Calculated properties

L12 Fe3Ga, In dopant on a Ga site, sublattice concentration 1/8 by GGA-PBEsol -> density of states within about 0.4 eV of the Fermi energy 0.672 states/eV per atom, near-EF spin polarization -19.33 %, net magnetic moment of the simulation cell (spin only) 55.1 μ_B, maximum local spin moment 2.366 μ_B
HfTaGe (space group I4/mmm), Zr substituting for Hf, 10% Zr by HSEsol -> density of states within about 0.4 eV of the Fermi energy 0.338 states/eV per atom
Mg5PdIn (space group P4/mmm) by HISS -> density of states within about 0.4 eV of the Fermi energy 0.293 states/eV per atom
Ag4In5 (space group C2/m), Zn dopant on an In site (10-fold site), sublattice concentration 1/15 by HSE -> density of states within about 0.4 eV of the Fermi energy 0.263 states/eV per atom